Computed values

Q: What does rev-vdW-DF2//r2SCAN+rVV10 give for the etch step (*Ge)2(*SiH)Ge• + F2(g) → (*Ge)2(*SiH)GeF + F(g) (the dangling bond taking F from F2) on (2×1)-reconstructed Si0.5Ge0.5(100) surface with each dimer atom terminated by one hydrogen atom (cell area 1.22 nm²) (remark: r2SCAN+rVV10 missed its lab check on barriers; no saddle was found; one random arrangement of the alloy; other bonds change too; semilocal DFT tends to lower or remove radicals' barriers)?
A: The overall barrier (largest rise from any state to a later one, desorption included) is 3.90 eV.

Task: estimate the BEEF-vdW on rescaled rev-vdW-DF2 geometries result for inward hopping of P at the Si termination of TaSi2(10-12) (1.0 P atoms per nm², from the lowest-energy adsorption site to the lowest-energy subsurface site at depth ≤ 2.15 Å) (remark: not checked against measurements).
Answer: overall barrier (without zero-point energy) 4.44 eV

Q: What does rev-vdW-DF2 give for inward hopping of F at the Sc termination of ScSi(010) (c shortest, b longest, most weakly held atom of an adsorbed F layer, 5.2 atoms per nm² (3 per cell), remainder left on the surface, surface minimum to subsurface minimum (≤ 2.15 Å), both lowest-energy sites) (remark: not checked against measurements; a lower route may have been missed; the saddle leads to a state with another adatom moved)?
A: The overall barrier (without zero-point energy) is 2.92 eV, the zero-point correction to the barrier is 0 eV and the rate prefactor (300 °C) is 5.6e+11 s⁻¹.

Q: What does RPBE on rescaled rev-vdW-DF2 geometries give for surfaceward diffusion of N at C49-TiSi2(021) (Si termination) (axes a < c < b, the most weakly bound atom of an adsorbed layer of 4.9 N atoms/nm² (4 per cell), with the others left on the surface, from its most stable site 2.37 to 4.73 Å deep to that up to 2.37 Å deep) (remark: not checked against measurements; the real surface would probably be partly covered by its own adatoms; a lower minimum on the inner side makes the barrier from there higher)?
A: The overall barrier (without zero-point energy) is 1.31 eV.

Q: What does r2SCAN+rVV10 give for the reaction O-H* + Al(OMe)3 → O-Al(OMe)2* + MeOH (first ligand exchange) on hydroxylated α-Al2O3 (0001) with a bridging OH density of 15.3 nm⁻² (cell area 1.37 nm²) (remark: this method missed its lab check on barriers; the path ends above the lowest product, and the step's own rise may be far lower)?
A: The overall barrier (largest rise from any state to a later one, desorption included) is 1.24 eV.

Q: What does rev-vdW-DF2//r2SCAN+rVV10 give for the ligand transfer F* + Hhfac → hfac* + HF, which hands hfac to the added Ga atom (originally bonded to 6 F) on GaF3(01-12) with an extra GaF3 formula unit (2.01 nm² supercell) (remark: r2SCAN+rVV10 missed its lab check on barriers; a bond has opened before the start, over an unknown barrier; a lower path may exist; a more strongly bound state lies off this path; a surface atom is also pulled from its site; the barrier may be largely the molecule's release from another site)?
A: The overall barrier (largest rise from any state to a later one, desorption included) is 0.56 eV.

Task: estimate the BEEF-vdW on rescaled rev-vdW-DF2 geometries result for O out-diffusion at Si-terminated ZrSi2(021) (c < a < b axes, O loading 4.9 atoms/nm² (3 per cell), one atom—the most weakly bound—moving from its preferred site 2.58–5.16 Å deep to its preferred site ≤ 2.58 Å deep, rest of the layer on the surface) (remark: not checked against measurements).
Answer: overall barrier (without zero-point energy) 0.51 eV

Task: estimate the r2SCAN+rVV10 on rescaled rev-vdW-DF2 geometries result for outward hopping of H atoms at the stepped (211) facet of Rh (most weakly bound atom of a 9.9 atoms/nm² H adlayer (7 per cell), the rest remaining adsorbed, from its most stable site at a depth of 2.15–4.3 Å to its most stable subsurface site within 2.15 Å of the surface) (remark: not checked against measurements; the slab may have a lower magnetic state).
Answer: overall barrier (without zero-point energy) 0.36 eV

Q: What does rev-vdW-DF2//r2SCAN+rVV10 give for the reaction O-H* + Mn(EtCp)2 → O-Mn(EtCp)* + EtCpH (first ligand exchange) on alpha-cristobalite SiO2 (101) surface, single silanol coverage 4.9 /nm² (1.63 nm² supercell) (remark: r2SCAN+rVV10 missed its lab check on barriers; a higher saddle may lie on the way; a spin crossing wasn't calculated; the path ends above the lowest product, and the step's own rise may be far lower)?
A: The overall barrier (largest rise from any state to a later one, desorption included) is 1.76 eV.

Q: What does rev-vdW-DF2//r2SCAN+rVV10 give for the ligand transfer F* + BBr3 → Br* + BFBr2, which hands Br to a top Sc atom (originally bonded to 5 F) on fivefold site of ScF3(100) (1.62 nm² supercell) (remark: r2SCAN+rVV10 missed its lab check on barriers; a higher saddle may lie on the way; a lower path may exist; a more strongly bound state lies off this path; the saddle covers only a later part of the step)?
A: The overall barrier (largest rise from any state to a later one, desorption included) is 1.12 eV.

Task: estimate the r2SCAN+rVV10 result for the ligand transfer Cl* + Zn(C2H5)2 → C2H5* + ZnCl(C2H5), which hands C2H5 to a top Cu atom (originally bonded to 3 Cl) on (110) CuCl surface (1.60 nm² supercell) (remark: this method missed its lab check on barriers; other bonds change too; the product has a lower form; the saddle may be that of another motion; the whole slab distorted, so it may not be the real surface).
Answer: overall barrier (largest rise from any state to a later one, desorption included) 1.60 eV

Q: What does BEEF-vdW on rescaled rev-vdW-DF2 geometries give for outward diffusion of O at the Ni/Si-terminated NiSi(010) surface (axes b < a < c, the most weakly bound atom of an adsorbed layer of 10.4 O atoms/nm² (6 per cell), with the others left on the surface, from its most stable site up to 2.15 Å deep to that on the surface) (remark: not checked against measurements; a whole plane shifted sideways, so it may depend on the slab's size; metastable, as a structure with another adatom moved lies lower)?
A: The overall barrier (without zero-point energy) is 1.10 eV.